Q: What does r²SCAN+rVV10 with HSE06 band edges give for a marcasite-type CuSe₂(010)/rhombohedral Al₂O₃(011̄2) stack (remark: this method failed a lab check: a barrier's change between two metals on one substrate)?
A: The n-type Schottky barrier height is 5.43 eV and the p-type Schottky barrier height is 2.77 eV.

Q: What does r²SCAN with HSE06 band edges give for the Sc/Ge(100) metal-semiconductor junction?
A: The n-type Schottky barrier height is 0.04 eV and the p-type Schottky barrier height is 0.61 eV.

Task: estimate the r²SCAN with HSE06 band edges result for the V₃Si/InP(110) metal-semiconductor junction (remark: this method failed a lab check: a barrier's change between two contacts on one III–V crystal; this method failed a lab check: a barrier's change between two nitrides or other such compounds on Si or Ge).
Answer: n-type Schottky barrier height 0.38 eV and p-type Schottky barrier height 0.95 eV

Task: estimate the r²SCAN with HSE06 band edges result for the Ni₂Si/Ge(111) metal-semiconductor junction.
Answer: n-type Schottky barrier height 0.54 eV and p-type Schottky barrier height 0.11 eV

Q: What does r²SCAN+rVV10 with HSE06 band edges give for Pm-3m RuAl(110) on R-3m Ba2NF(10-14) (remark: this method failed a lab check: a barrier's change between two metals on one substrate)?
A: The n-type Schottky barrier height is 0.18 eV and the p-type Schottky barrier height is 1.66 eV.

Q: What does r²SCAN with HSE06 band edges give for the Pt₃Sn/β-Ga₂O₃(001) metal-semiconductor junction (remark: this method failed its lab check)?
A: The n-type Schottky barrier height is 0.79 eV and the p-type Schottky barrier height is 3.39 eV.

Q: What does r²SCAN with HSE06 band edges give for RuGa on c-BN(110) (remark: this method failed its lab check)?
A: The n-type Schottky barrier height is 2.69 eV and the p-type Schottky barrier height is 3.09 eV.

Q: What does r²SCAN+rVV10 with HSE06 band edges give for a monoclinic Ta₂Te₃(201̄)/TiO₂(112) [I4₁/amd] stack (remark: this method failed a lab check: a barrier's change between two metals on one substrate)?
A: The n-type Schottky barrier height is 0.33 eV and the p-type Schottky barrier height is 3.26 eV.

Q: What does r²SCAN+rVV10 with HSE06 band edges give for P4/mbm Nb3Si2(110) on Pnma Sb2S3(100) (remark: this method failed a lab check: a barrier's change between two metals on one substrate)?
A: The n-type Schottky barrier height is 0.77 eV and the p-type Schottky barrier height is 1.01 eV.

Task: estimate the r²SCAN with HSE06 band edges result for the NbGe₂/Si(100) metal-semiconductor junction.
Answer: n-type Schottky barrier height 0.43 eV and p-type Schottky barrier height 0.69 eV

Q: What does r²SCAN+rVV10 with HSE06 band edges give for a delafossite PtCoO₂(0001)/ferroelectric orthorhombic HfO₂(210) stack (remark: this method failed a lab check: a barrier's change between two metals on one substrate)?
A: The n-type Schottky barrier height is 2.53 eV and the p-type Schottky barrier height is 3.51 eV.

Q: What does r²SCAN+rVV10 with HSE06 band edges give for CuZn(110) on ZrO2(210) (polar orthorhombic hafnia structure)?
A: The n-type Schottky barrier height is 1.91 eV.

Q: What does r²SCAN+rVV10 with HSE06 band edges give for a cubic TaC(100)/orthorhombic Ag₂SiO₃(001) stack (remark: this method failed a lab check: a barrier's change between two metals on one substrate)?
A: The n-type Schottky barrier height is 0.24 eV and the p-type Schottky barrier height is 1.77 eV.

Task: estimate the r²SCAN with HSE06 band edges result for the Lu₅Si₃/Ge(100) metal-semiconductor junction.
Answer: n-type Schottky barrier height 0.25 eV and p-type Schottky barrier height 0.41 eV

Task: estimate the r²SCAN+rVV10 with HSE06 band edges result for a fcc Ni(111)/orthorhombic AlInN₂(010) [wurtzite (10-10)] stack (remark: this method failed a lab check: a barrier's change between two metals on one substrate).
Answer: n-type Schottky barrier height 0.79 eV and p-type Schottky barrier height 1.73 eV

Task: estimate the r²SCAN with HSE06 band edges result for the Gd₅Si₃/Si(111) metal-semiconductor junction, with segregated H (remark: this method failed its lab check; 4f levels left out).
Answer: n-type Schottky barrier height 0.32 eV and p-type Schottky barrier height 0.80 eV

Task: estimate the r²SCAN+rVV10 with HSE06 band edges result for a C15 HfMo₂(110)/perovskite YScO₃(100) stack (remark: this method failed a lab check: a barrier's change between two metals on one substrate).
Answer: n-type Schottky barrier height 1.97 eV and p-type Schottky barrier height 4.34 eV

Task: estimate the r²SCAN+rVV10 with HSE06 band edges result for an AlB2-type YSi₂(112̄0)/orthorhombic GeSe(100) stack (remark: this method failed a lab check: a barrier's change between two metals on one substrate).
Answer: n-type Schottky barrier height 0.47 eV and p-type Schottky barrier height 0.86 eV

Q: What does r²SCAN with HSE06 band edges give for ScIr2 on GaN(0001) (remark: this method failed its lab check)?
A: The n-type Schottky barrier height is 0.81 eV and the p-type Schottky barrier height is 2.34 eV.

Task: estimate the r²SCAN+rVV10 with HSE06 band edges result for a cubic TaN(100)/rhombohedral RbErS₂(101̄4) stack (remark: this method failed a lab check: a barrier's change between two metals on one substrate; 4f levels left out).
Answer: n-type Schottky barrier height 0.77 eV and p-type Schottky barrier height 2.39 eV

Q: What does r²SCAN+rVV10 with HSE06 band edges give for a CsCl-type PrHg(110)/cubic BAs(110) stack (remark: this method failed a lab check: a barrier's change between two metals on one substrate; 4f levels left out)?
A: The n-type Schottky barrier height is 1.39 eV and the p-type Schottky barrier height is 0.36 eV.

Task: estimate the r²SCAN+rVV10 with HSE06 band edges result for P63/mcm Zr5Al3C(10-10) on Imma NiFe2O4(100) [spinel (110)] (remark: this method failed a lab check: a barrier's change between two metals on one substrate).
Answer: n-type Schottky barrier height 0.81 eV and p-type Schottky barrier height 1.70 eV

Q: What does r²SCAN with HSE06 band edges give for the Ti₃SiC₂/AlGaN₂(0001̄) metal-semiconductor junction (remark: this method failed its lab check)?
A: The n-type Schottky barrier height is 1.51 eV and the p-type Schottky barrier height is 2.68 eV.

Q: What does r²SCAN with HSE06 band edges give for the NbO/β-Ga₂O₃(001) metal-semiconductor junction (remark: this method failed its lab check)?
A: The n-type Schottky barrier height is 0.19 eV and the p-type Schottky barrier height is 3.99 eV.